Q: What does r2SCAN meta-GGA give for cubic KAlO₂?
A: The r2SCAN high-frequency relative permittivity is 2.49.

Task: estimate the r2SCAN meta-GGA result for GaSe2 (P21/c).
Answer: r2SCAN high-frequency relative permittivity 6.25